{"compound": "HfTi2N2 (001) surface", "space_group": "Immm", "system": "terminated by half a plane of Hf, with N beneath", "method": "r2SCAN meta-GGA", "direction-averaged surface stress (tensile positive) [N/m]": 0.9}